According to r2SCAN, CaZn2Si2O7·H2O (Aea2) has an average QTAIM charge of Ca of 1.68 e, an average QTAIM charge of Zn of 1.35 e, an average QTAIM charge of H of 0.62 e, an average QTAIM charge of Si of 3.31 e and an average QTAIM charge of O of -1.53 e.

According to r²SCAN+rVV10, Fr5PdO2Se (P4/mmm) has a main component Vzz of the EFG tensor at O of 2.67 ×10²¹ V/m², an O quadrupolar asymmetry parameter ηQ of 0.00, a magnitude of e²qQ/h at the O site of 1.65 MHz, a highest-frequency O NQR line of 0.495 MHz, a main component Vzz of the EFG tensor at Se of -0.71 ×10²¹ V/m² and a Se quadrupolar asymmetry parameter ηQ of 0.00.